crystal & symmetry & method & mean atomic volume [Å³ per atom] \\
\hline
Ga2Mn & P4/mmm, no. 123 & r2SCAN & 16.3 \\